α-cristobalite SiO2(101) surface with 4.9 single silanol groups per nm², band of the C-H stretch of CH3 bonded to N (one mode per cell) at the reacting site after the step Hf-O-H* + Hf(NMe2)4 → Hf-O-Hf(NMe2)3* + HNMe2 (earlier: HfCl4 binds at O-H and loses Cl as HCl, then H2O replaces the grafted group's Cl with OH, releasing HCl (three times)), lateral cell size 1.6 nm² / rev-vdW-DF2 (remark: the product may have lower forms) / ⟨d⟩ of the stretching bonds: 1.106 Å
transfer of CH3 from Al(acac)(CH3)* to the surface, forming Al(acac)* and CH3*, on Rh(100), acac: acetylacetonate / rev-vdW-DF2 (remark: this method missed its lab check) / E_TS − E_IS, with the adsorbed reactant as initial state: 0.72 eV
fluorinated monoclinic HfO2(001) surface with 7.6 bridging F atoms per nm², surface Hf atom (bonded to 4 O and 2 F, and to F of the adsorbate; 1.1 Å below the adsorbate-free surface's top heavy atom) beside reacted hexafluoroacetylacetone (enol) (split into C5HF6O2 (on Hf) and H (on O)), θ = 0.95 nm⁻² / PBEsol ΔSCF on r²SCAN+rVV10 geometries (remark: its lab check passed, but had no case like this; one of several forms of this termination; the surface is metastable, as it has a lower form; its calibration, in a metal, may not carry over; other products may be lower; less sure for a transition metal in a compound) / Hf 4f7/2 core-level binding energy (CLBE, from the surface's pre-adsorption vacuum level, aligned to one measured peak): 22.32 eV
cubic gallium(III) phosphide (space group F-43m), interstitial Zn at the core of the 30° Shockley partial dislocation with Ga core atoms, Burgers vector 1/6⟨112⟩, line along ⟨110⟩, glide plane (111), core structure: glide set, with its core atoms paired along the line, one defect per 15.4 Å of line / HSE06 on r²SCAN geometries (remark: the same calculation in r2SCAN missed its lab check in Si) / E_b to the dislocation (E_b > 0 attractive), E_F at midgap, q_core = 0, q_bulk = +2: 1.46 eV / segregation energy to the dislocation for charge state +2, sign chosen so that positive means attraction: 1.42 eV / segregation energy to the dislocation for charge state 0, sign chosen so that positive means attraction: 1.75 eV
aqueous reaction S(O)2(OH)(OOH) + H16Si10 (SMILES [SiH2]1[SiH]2[SiH2][SiH]3[SiH2][SiH]1[SiH2][SiH]([SiH2]2)[SiH2]3) → H2SO4 + H16OSi10 (SMILES O[SiH]1[SiH]2[SiH2][SiH]3[SiH2][SiH]([SiH2]2)[SiH2][SiH]1[SiH2]3), undissociated solutes at 1 mol L⁻¹ in pure water, no explicit solvent molecules / PBE0-D3(BJ)/SMD//B3LYP-D4 (remark: checked against only a few measurements) / ΔG at 25 °C: -417.0 kJ mol⁻¹
a single F adatom on Au(100) / transition-state theory on r²SCAN+rVV10 (remark: this method missed its lab check on barriers; only a scale, as the barrier is under 3 kT) / hopping rate per path in the easiest direction at 400 °C: 4.5e+11 s⁻¹
the reaction Ni(cyclo[CCHCHCHCH])(CH2CHCH2)* → Ni(CH2CHCH2)* + cyclo[CCHCHCHCH]* on Ni/Si-terminated NiSi(010) (axes b < a < c) / harmonic transition-state theory on optB88-vdW//rev-vdW-DF2 (remark: the same calculation in rev-vdW-DF2 missed its lab check on barriers) / lg(k_rev/s⁻¹) at 300 °C, site-normalised, unit coverages: 2.7
N vacancy with added F near the interface of Si3N4 on the polar faces of Al0.25Ga0.75N, 1.2 Å deep in a-Si3N4 beyond interface no. 1 (metal-polar Al0.25Ga0.75N(0001)) / HISS (remark: one site in one model; a metastable level in HSE06; the same calculation in HSE06 missed its lab check) / (+2/+1) charge transition level above the VBM of Al0.25Ga0.75N: 3.15 eV / (+1/0) charge transition level above the VBM of Al0.25Ga0.75N: 2.71 eV
α-Al2O3 (space group R-3c), Sc on Al's site, charge +1, spin 1/2, about C1 symmetry, nucleus: Al with 6 O at 1.84 to 1.97 Å, 1.92 Å from the atom with the most spin / r²SCAN on HSE06 geometries (remark: the isotropic part lacks core polarization) / a_iso(²⁷Al): -13.1 MHz / axial part b of the aluminum-27 hyperfine interaction (A∥ = A_iso + 2b): 0.67 MHz
oxygen interstitial close to the amorphous HfO2/amorphous Al2O3 interface, 3.2 Å into the amorphous HfO2 from interface 2, bonded to 1 Al + 1 Hf + 1 O at charge +2, bonded to 1 Al + 2 Hf at charge -2, Fermi level at the VBM of amorphous HfO2, against O2 molecules / HISS (remark: one site in one model; its depth differs with its charge; not checked against measurements) / defect formation energy in charge state -2: 5.45 eV
Ge (space group Fd-3m), Ga on Ge's site at the 90° Shockley partial, Burgers vector 1/6⟨112⟩, line along ⟨110⟩, glide plane (111), core structure: glide set, with the single-period reconstruction, one defect per 16.1 Å of line / r2SCAN meta-GGA (remark: this method missed its lab check in Si) / binding energy to the dislocation (positive = attractive) at a Fermi level 0.02 eV above the VBM: 0.22 eV / binding energy to the dislocation (positive = attractive) at a Fermi level 0.25 eV above the VBM: 0.22 eV
a-In–Ga–Zn–O with cation ratio In:Ga:Zn = 4:1:1, O atom (bonded to 3 In; to 4 In without the defect; 3.20 Å from the defect) at an O vacancy holding two H (charge +2; as one H on metal and a hydroxyl; the missing O was bonded to 3 In; nearest metals In at 2.1 Å, In at 2.1 Å, In at 2.2 Å, In at 3.0 Å and In at 3.5 Å) / r2SCAN meta-GGA (remark: not checked against measurements; a learned potential made the glass; the structure isn't a minimum in HSE06; without the cell's charged background, about 0.2 eV higher per unit of positive charge; with the core hole its sign may differ) / initial-state chemical shift of the O 1s binding energy from its mean in the defect-free film: -0.10 eV / ΔE_B(O 1s, initial state) with respect to the same site in the defect-free cell: 0.03 eV
wurtzite gallium(III) nitride (space group P63mc), (Mn_Ga–V_Ga) defect complex, charge +2, spin 5/2, about Cs symmetry, nucleus: Ga with 4 N at 1.93 to 1.95 Å, 6.11 Å from the atom with the most spin, mean of 2 alike / r²SCAN on HSE06 geometries (remark: a state with opposed spins is lower; the ground state is unsure) / ⁶⁹Ga quadrupole coupling constant: 11.6 MHz / spin-up minus spin-down electron count in the atom's Voronoi cell: -0.006 electrons
a-As2Se3, one HF molecule, at the top of the barrier in one periodic cell's bottleneck, closest contact 2.14 Å between H of the gas and Se of the glass, opening centred 1.81 Å from the nearest atom of the undisturbed structure / r²SCAN+rVV10 (remark: a learned potential made the glass; a lower path may be missing) / highest harmonic vibrational wavenumber of the guest in the rigid glass: 3330 cm-1 / 2nd highest guest harmonic frequency in the frozen-host approximation: 600 cm-1 / 3rd highest guest harmonic frequency in the frozen-host approximation: 500 cm-1 / harmonic wavenumber ν̃ of the 4th highest guest mode in a rigid glass matrix: 250 cm-1 / harmonic wavenumber ν̃ of the 5th highest guest mode in a rigid glass matrix: 90 cm-1
H-terminated Si(110) (one H per surface Si atom), ordered monolayer of the alkene C20H40 (Si-H* + R-CH=CH2 → Si-CH2CH2R*, R = octadecyl), surface density 4.79 molecules per nm², 2 in each cell / optB88-vdW on rev-vdW-DF2 geometries (remark: not checked against measurements) / reaction energy per molecule relative to the uncoated surface and gas-phase molecules (negative = favorable): -3.46 eV
hydrogen outdiffusion at the platinum (111) surface, the weakest-bound atom of a 10.6 H atoms/nm² adlayer (5 per cell), others kept on the surface, from its most stable site 2.15–4.3 Å deep to its most stable site within 2.15 Å below the surface, tunnelling neglected / rev-vdW-DF2 + harmonic transition-state theory (remark: not checked against measurements) / log10 k (k in s⁻¹) at 200 °C: 12.3 / log10 k (k in s⁻¹) at 300 °C: 12.4 / log10 k (k in s⁻¹) at 400 °C: 12.5